When Sc2SbTe (space group R-3m, #166) is calculated with rSCAN, the volume is 25.6 Å³ per atom.
When MgB2C2 (space group I4/mcm, #140) is calculated with PET-OMAD-S (machine-learned potential), the formation energy is -0.03 eV per atom.
We ran HSE06 hybrid DFT on arsenopyrite-type iridium pernitride (-1.2% uniaxial strain along [010]) and found that its theoretical smallest direct gap is 1.806 eV, its energy relative to the unstrained cell is 3.797 meV/atom and its uniaxial stress, positive in tension is -11.39 GPa.
When KCdSbCl6 (space group P312) (-1% biaxial strain in the (0001) plane) is calculated with SevenNet-0+D3(BJ) (machine-learned potential), the volume is 29.9 Å³ per atom.